TiPtRhZn [I4̄m2, #119], on the lattice of TiPtNiZn | r²SCAN | mean distance to the closest neighbouring atom 2.652 angstrom | mean distance between the rhodium site and the 12 closest atoms 2.675 angstrom
sodium disulfide [P1̄, #2], on the lattice of NaSe | r²SCAN | mean distance to the closest neighbouring atom 2.526 angstrom | first-shell ⟨d⟩ at the S site 2.156 angstrom
ZrNi₅ [Cmmm, #65], +1.6% uniaxial strain along [010], other dimensions held | r²SCAN | mean distance to the closest neighbouring atom 2.504 angstrom | minimum first-shell coordination distance d_min of Zr 2.596 angstrom | longest Zr–neighbour distance in the first coordination sphere 2.653 angstrom
TiHfZn₄ [F4̄3m, #216], on the lattice of TiNbZn4 | r²SCAN | mean distance to the closest neighbouring atom 2.638 angstrom | mean distance between the hafnium site and the 16 closest atoms 2.961 angstrom
hexagonal molybdenum ditelluride, +3% shear strain between [1-100] and [0001] | r2SCAN+rVV10 | mean distance to the closest neighbouring atom 2.718 angstrom | minimum first-shell coordination distance d_min of Mo 2.718 angstrom | longest Mo–neighbour distance in the first coordination sphere 2.724 angstrom
Cu2Si [P4/nmm], on the lattice of Ni2Si | r²SCAN | mean distance to the closest neighbouring atom 2.309 angstrom | first-shell ⟨d⟩ at the Cu site 2.430 angstrom
GeSc₂STe₃ [R3m, #160], +1% biaxial strain in the (0001) plane, other dimensions held | r2SCAN+rVV10 | mean distance to the closest neighbouring atom 2.773 angstrom | minimum first-shell coordination distance d_min of Sc 2.738 angstrom | longest Sc–neighbour distance in the first coordination sphere 2.854 angstrom
Ga₄S₄TeSe [Imm2, #44], on the lattice of Al4S4TeSe | r²SCAN | mean distance to the closest neighbouring atom 2.321 angstrom | mean distance between the gallium site and the 4 closest atoms 2.356 angstrom
MgSbO₂F [P2₁/m, #11], +2% uniaxial strain along [001], other dimensions held | r2SCAN+rVV10 | mean distance to the closest neighbouring atom 1.971 angstrom | minimum first-shell coordination distance d_min of Mg 1.885 angstrom | longest Mg–neighbour distance in the first coordination sphere 2.185 angstrom
titanium triselenide [P2₁/m, #11], +2.4% shear strain between [010] and [100] | r2SCAN+D3(BJ) | mean distance to the closest neighbouring atom 2.452 angstrom | minimum first-shell coordination distance d_min of Ti 2.587 angstrom | longest Ti–neighbour distance in the first coordination sphere 2.843 angstrom
TaW₂Nb [Pm, #6], on the lattice of TaW2Mo | r²SCAN | mean distance to the closest neighbouring atom 2.741 angstrom | mean distance between the niobium site and the 8 closest atoms 2.768 angstrom
ZrNb₂C₂ [R3̄m, #166], on the lattice of TaNb2C2 | r²SCAN | mean distance to the closest neighbouring atom 2.182 angstrom | mean distance between the zirconium site and the 6 closest atoms 2.302 angstrom
chalcopyrite cadmium silicon arsenide [I4̄2d, #122], +2% biaxial strain in the (100) plane, other dimensions held | HSE06 | mean distance to the closest neighbouring atom 2.467 angstrom | minimum first-shell coordination distance d_min of Cd 2.685 angstrom | longest Cd–neighbour distance in the first coordination sphere 2.689 angstrom
Ca2Pd2Si [Immm], on the lattice of La2Pd2Si | r²SCAN | mean distance to the closest neighbouring atom 2.779 angstrom | mean distance between the calcium site and the 15 closest atoms 3.378 angstrom
Sr₄As₂ClBr [P2/m, #10], +2% biaxial strain in the (100) plane, other dimensions held | r²SCAN | mean distance to the closest neighbouring atom 3.160 angstrom | minimum first-shell coordination distance d_min of Cl 3.366 angstrom | longest Cl–neighbour distance in the first coordination sphere 3.367 angstrom
Hf₂CrIn [P4/mmm, #123], +2.4% uniaxial strain along [100], other dimensions held | r²SCAN | mean distance to the closest neighbouring atom 2.870 angstrom | minimum first-shell coordination distance d_min of Cr 2.801 angstrom | longest Cr–neighbour distance in the first coordination sphere 2.801 angstrom
Ti2CN4 [P-3m1], on the lattice of Hf2CN4 | r²SCAN | mean distance to the closest neighbouring atom 1.696 angstrom | mean distance between the titanium site and the 4 closest atoms 2.058 angstrom
ZrIr₂Pd [P4/mmm, #123], on the lattice of ZrIr2Ni | r²SCAN | mean distance to the closest neighbouring atom 2.736 angstrom | mean distance between the palladium site and the 12 closest atoms 2.751 angstrom
LiBa₄CuC₂O₁₀ [I4̄2m, #121], +1.5% uniaxial strain along [100], other dimensions held | HSE06 | mean distance to the closest neighbouring atom 1.806 angstrom | minimum first-shell coordination distance d_min of O 1.278 angstrom | longest O–neighbour distance in the first coordination sphere 1.846 angstrom
RbYS₂ [R3̄m, #166], on the lattice of CsYS2 | r²SCAN | mean distance to the closest neighbouring atom 2.964 angstrom | mean distance between the rubidium site and the 6 closest atoms 3.456 angstrom
silver indium diselenide [R3̄m, #166], +1.5% uniaxial strain along [1-100], other dimensions held | r²SCAN | mean distance to the closest neighbouring atom 2.805 angstrom | minimum first-shell coordination distance d_min of Se 2.780 angstrom | longest Se–neighbour distance in the first coordination sphere 2.887 angstrom
SrTiF6 [R-3m], -2.25% biaxial strain in the (0001) plane, other dimensions held | r²SCAN | mean distance to the closest neighbouring atom 1.948 angstrom | minimum first-shell coordination distance d_min of Ti 1.859 angstrom | longest Ti–neighbour distance in the first coordination sphere 1.859 angstrom
dicesium plutonium hexachloride [P3̄m1, #164], +2.4% biaxial strain in the (11-20) plane, other dimensions held | PBEsol | mean distance to the closest neighbouring atom 2.823 angstrom | minimum first-shell coordination distance d_min of Cs 3.689 angstrom | longest Cs–neighbour distance in the first coordination sphere 3.845 angstrom
LaPt₄Zn₂ [I4/mmm, #139], on the lattice of LaNi4Zn2 | r²SCAN | mean distance to the closest neighbouring atom 2.562 angstrom | mean distance between the platinum site and the 11 closest atoms 2.690 angstrom
Ag2TiSeTe2 [Cmc21], on the lattice of Ag2SnSeTe2 | r²SCAN | mean distance to the closest neighbouring atom 2.643 angstrom | mean distance between the titanium site and the 4 closest atoms 2.556 angstrom
Al₂PtPd [P4/mmm, #123], on the lattice of Mg2PtPd | r²SCAN | mean distance to the closest neighbouring atom 2.725 angstrom | mean distance between the aluminum site and the 12 closest atoms 2.824 angstrom
Cs₂AuBr [R3̄m, #166], on the lattice of Cs2AuCl | HSE06 | mean distance to the closest neighbouring atom 3.612 angstrom | mean distance between the bromine site and the 6 closest atoms 3.603 angstrom
Sb₃AlAs₄ [P3m1, #156], on the lattice of In3AlAs4 | PBEsol | mean distance to the closest neighbouring atom 2.628 angstrom | mean distance between the antimony site and the 4 closest atoms 2.709 angstrom
NiZnAl [P4₂/mmc, #131], on the lattice of NiZnGa | r²SCAN | mean distance to the closest neighbouring atom 2.438 angstrom | mean distance between the aluminum site and the 10 closest atoms 2.662 angstrom
ferroelectric LN [R3c, #161], +3.6% shear strain between [0001] and [1-100] | r²SCAN | mean distance to the closest neighbouring atom 1.901 angstrom | minimum first-shell coordination distance d_min of Nb 1.855 angstrom | longest Nb–neighbour distance in the first coordination sphere 2.209 angstrom
Ti2RuZn [P4/mmm], +2% uniaxial strain along [001], other dimensions held | r²SCAN | mean distance to the closest neighbouring atom 2.680 angstrom | minimum first-shell coordination distance d_min of Zn 2.736 angstrom | longest Zn–neighbour distance in the first coordination sphere 2.736 angstrom
LaHf₂Cd₃In₆ [C2/m, #12], on the lattice of LaHf2Zn3In6 | r²SCAN | mean distance to the closest neighbouring atom 3.017 angstrom | mean distance between the cadmium site and the 12 closest atoms 3.116 angstrom